Task: estimate the HSE06 result for tetragonal IrRhCoAl$_3$ in P4mm (remark: doubtful: it includes the strain energy of another functional's geometry).
Answer: ΔH$_f$ -1.0 eV/atom

Q: What does r²SCAN give for a neutral Ti-on-Hf antisite (site 3 of 3) in Hf5TiN6 in P2/m (24-atom cell)?
A: The average displacement of first-nearest-neighbor atoms away from the defect site is -0.018 Å and the maximum atomic displacement in the host lattice is 0.031 Å.

Q: What does vdW-DF-C09 give for V$_{Te}^{0}$ in orthorhombic SrLaAgS$_2$Te in Cmcm (36-atom cell)?
A: The calculated widest DOS gap near the Fermi level E$_F$ is 1.011 eV and the calculated ε(lowest unoccupied) − ε(highest occupied) is 1.011 eV.

Q: What does WC give for tetragonal CaCoMnGe$_2$ (100) in I$\bar{4}$m2 (7.9 Å film)?
A: The mean density of states in a window of roughly ±0.2 eV centred on E$_F$ is 0.582 states/eV per atom, the DOS spin polarization near E$_F$ is 5.25 % and the maximum site-projected spin moment is 3.414 Bohr magnetons.

Q: What does LDA give for a nanosheet of monoclinic RhMnSe$_4$ in P2/m (2 layers)?
A: The vacuum work function is 5.6 eV.

Q: What does r²SCAN give for Sc2In2S in R-3m?
A: The mean density of states in a window of roughly ±0.4 eV centred on E$_F$ is 0.583 states/eV per atom.

Q: What does PBEsol+DMFT give for rhombohedral CsCrTe$_2$ in R3m?
A: The long-time d-shell moment in the paramagnet (maximum over sites) is 3.540 Bohr magnetons and the largest equal-time local magnetic moment of any d shell is 3.724 Bohr magnetons.

Task: estimate the r²SCAN result for Bi substituting for Si in MgSiO3 post-perovskite in Cmcm (8.33% Bi).
Answer: total spin magnetic moment of the cell 1 Bohr magnetons and maximum site-projected spin moment 0.181 Bohr magnetons